Calculated properties

## CH3 adsorbed on bare cubic TaN(100), distorted, coverage 0.65 per nm², intact
rev-vdW-DF2 results
remark: the thin slab distorts; the surface is metastable, as it has a lower form
shortest C_ads–Ta_surf bond distance: 2.21 Å